When the (010) facet of Ti$_{2}$V$_{3}$Si$_{4}$ (P2$_{1}$/c, no. 14) (9.6 Å slab) is calculated with SevenNet-0 (machine-learned potential), the specific surface energy is 2.3 J/m2. When the (010) facet of MgPd$_{6}$Ag$_{5}$ (Cmmm, no. 65) (6.0 Å slab) is calculated with r²SCAN, the specific surface energy is 1.3 J/m2. When the (010) facet of Ag$_{2}$HgSiS$_{3}$Se (Cm, no. 8) (7.9 Å slab) is calculated with HSE, the specific surface energy is 0.2 J/m2. When the (010) facet of Ca$_{2}$AlSi (Amm2, no. 38) (11.1 Å slab) is calculated with r2SCAN+D3(BJ)-ATM, the specific surface energy is 1.1 J/m2. When the (110) facet of LiTaIrAl (F$\bar{4}$3m, no. 216) (6.5 Å slab) is calculated with PET-MAD-S 1.6 (machine-learned potential), the specific surface energy is 2.0 J/m2. We ran HSE on the (110) surface of Ti2V2Mn (I4/mmm) (8.5 Å film) (remark: doubtful: it includes the strain energy of another functional's geometry) and found that its specific surface energy is 2.8 J/m2. We ran PET-OMat-S+D3(BJ) (machine-learned potential) on the (11-20) surface of Li2HCl (R-3m) (5.0 Å film) and found that its specific surface energy is 0.6 J/m2. We ran DFT-LDA on the (10$\bar{1}$0) facet of UHg$_{2}$ (P6/mmm, no. 191) (13.2 Å slab) and found that its specific surface energy is 1.3 J/m2. We ran r²SCAN on the (001) surface of ZrNiSi (I4/mmm) (12.9 Å film) and found that its specific surface energy is 1.8 J/m2. When the (110) facet of LiTlSe$_{2}$ (I$\bar{4}$2d, no. 122) (8.4 Å slab) is calculated with DFT-LDA (remark: doubtful: it includes the strain energy of another functional's geometry), the specific surface energy is 0.5 J/m2. We ran MACE-MPA-0 (machine-learned potential) on the (010) facet of CoNi$_{2}$Se$_{4}$ (C2/m, no. 12) (5.4 Å slab) and found that its specific surface energy is 0.5 J/m2. When the (010) surface of Y2ScAlO6 (P21/c) (11.1 Å film) is calculated with r²SCAN, the specific surface energy is 1.5 J/m2. We ran HISS on the (10-10) surface of Zr2Sn (P63/mmc) (8.7 Å film) (remark: doubtful: it includes the strain energy of another functional's geometry) and found that its specific surface energy is 1.9 J/m2. When the (111) facet of Rb$_{2}$ReI$_{6}$ (Fm$\bar{3}$m, no. 225) (6.5 Å slab) is calculated with HSE12 (remark: not the ground state; doubtful: it includes the strain energy of another functional's geometry), the specific surface energy is 0.0 J/m2. When the (110) facet of TiRu$_{3}$Al$_{2}$ (P4/mmm, no. 123) (8.5 Å slab) is calculated with GGA-PBEsol, the specific surface energy is 2.6 J/m2. We ran r²SCAN on the (110) facet of TaMo (I4/mmm, no. 139) (8.0 Å slab) and found that its specific surface energy is 3.4 J/m2. When the (001) facet of Ba$_{2}$PbF$_{6}$ (Immm, no. 71) (12.8 Å slab) is calculated with HSE, the specific surface energy is 0.4 J/m2. When the (100) facet of Cd$_{2}$SnSiP$_{4}$ (I$\bar{4}$, no. 82) (11.5 Å slab) is calculated with SevenNet-l3i5 (machine-learned potential), the specific surface energy is 0.6 J/m2. We ran r2SCAN+rVV10 on the (110) facet of magnesium metasilicate post-perovskite (Cmcm, no. 63) (5.2 Å slab) and found that its specific surface energy is 1.3 J/m2. We ran PET-OMat-S (machine-learned potential) on the (010) facet of HfIrAl$_{2}$ (Cmcm, no. 63) (9.6 Å slab) and found that its specific surface energy is 1.6 J/m2. When the (100) facet of YIrPtSi$_{2}$ (P4/nmm, no. 129) (8.2 Å slab) is calculated with r²SCAN, the specific surface energy is 1.9 J/m2. When the (100) facet of Pd$_{2}$AsTe (P2$_{1}$/c, no. 14) (8.1 Å slab) is calculated with HSE12s (remark: doubtful: it includes the strain energy of another functional's geometry), the specific surface energy is 0.3 J/m2. We ran HSE on the (100) facet of InAlAsSb (Pmn2$_{1}$, no. 31) (19.5 Å slab) and found that its specific surface energy is 0.5 J/m2. We ran r²SCAN on the (11$\bar{2}$0) facet of CsCrTe$_{2}$ (R$\bar{3}$m, no. 166) (8.3 Å slab) and found that its specific surface energy is 0.3 J/m2. When the (101) facet of Hf$_{3}$Mn$_{2}$Pd (P4/mmm, no. 123) (9.0 Å slab) is calculated with SevenNet-l3i5 (machine-learned potential), the specific surface energy is 1.6 J/m2. We ran r2SCAN+D3(BJ)-ATM on the (100) facet of BaMgBiF (P4/nmm, no. 129) (13.9 Å slab) and found that its specific surface energy is 0.7 J/m2. When the (10$\bar{1}$0) facet of HfAu$_{2}$Al (P6$_{3}$/mmc, no. 194) (11.4 Å slab) is calculated with GGA-PBEsol, the specific surface energy is 2.0 J/m2. When the (11-20) surface of Mo4InGeC2 (P-6m2) (4.7 Å film) is calculated with HSE (remark: doubtful: it includes the strain energy of another functional's geometry), the specific surface energy is 2.1 J/m2. When the (001) surface of ZrRh8Sb2 (Immm) (6.1 Å film) is calculated with r2SCAN+SOC (remark: doubtful: it includes the strain energy of another functional's geometry), the specific surface energy is 1.8 J/m2. When the (100) facet of YScAg$_{4}$ (Cmmm, no. 65) (5.1 Å slab) is calculated with GGA-PBEsol, the specific surface energy is 1.1 J/m2. When the (010) facet of FeCo$_{3}$Pd$_{3}$ (Imm2, no. 44) (5.3 Å slab) is calculated with r²SCAN, the specific surface energy is 2.0 J/m2. We ran HSE on the (110) surface of zinc-blende InP (F-43m) (6.2 Å film) and found that its specific surface energy is 0.7 J/m2. Measurements on the (110) surface of InP (F-43m) find a surface energy of 0.86 J/m² (single crystal, (110) face, indentation bend fracture).